DFT results

## SnTe2 (I-42d)
r2SCAN+rVV10 results
DOS effective mass md* of the conduction band: 0.61 m_0
effective density of states in the conduction band at 300 K: 1.2e+19 cm⁻³
spacing of the two lowest CBs: 0.00 eV
hole mass: 0.54 m_0
m*_DOS,h: 0.61 m_0
effective density of states in the valence band at 300 K: 1.2e+19 cm⁻³

## CsNaVCl6 (C2)
r2SCAN+U+rVV10 results
DOS effective mass md* of the conduction band: 6.0 m_0
effective density of states in the conduction band at 300 K: 3.7e+20 cm⁻³
CB1–CB2 separation within the CBM spin channel: 0.02 eV
energy separation to the opposite-spin conduction band minimum: 0.80 eV
hole mass: 6.7 m_0
m*_DOS,h: 3.4 m_0